formula	system	method	remark	result
restructured a-SiO2 terminated by free OH after adsorption of 2.8 HCl molecules per nm²	1.45 nm² cell	r²SCAN+rVV10	a rebuilt layer, which a real surface needn't reach; one patch of a glass that a learned potential made	mean Bader charge before modification of surface Si bonded to 1 Cl of the added atoms 3.34 e; mean Bader charge of surface Si bonded to 1 added Cl, after modification 3.30 e; mean Si–O back-bond length before modification, for back bonds that stay intact, surface Si bonded to 1 of the added Cl 1.635 Å; dbb(Si–O), mean over intact back bonds, after modification, surface Si bonded to 1 added Cl 1.619 Å
GaN(0001), with OH on three in four of the top Ga atoms and H2O on the rest, after adsorbing 3.8 HF per nm²	1.05 nm² cell	r²SCAN+rVV10	a rebuilt layer, which a real surface needn't reach; from a provisional projection; the polar slab has an unscreened field; the starting surface has a lower form	mean ICOHP per F–Ga bond, added F with 1 Ga neighbours -6.16 eV; mean F-Ga bond order (ICOBI) for added F bonded to 1 Ga 0.55
gas-phase dissociation HfCl4(OMe2) → HfCl4 + Me2O	-	ωB97M-V//ωB97X-D3(BJ)	not checked against measurements	bond dissociation energy D_0 0.78 eV
freestanding (010)-oriented Hf0.5Zr0.5O2 thin film 2 cation layers thick, cut from the ferroelectric orthorhombic Pca2_1 phase	polar axis c, Hf and Zr in alternate planes, with 2 H2O taken up on each face per 27 Å² cell	PBEsol on r²SCAN+rVV10 geometries	the same calculation in r2SCAN+rVV10 missed its lab check	γ_surf (mean of both faces, relative to the crystal and free H2O at 0 K) -0.14 J/m2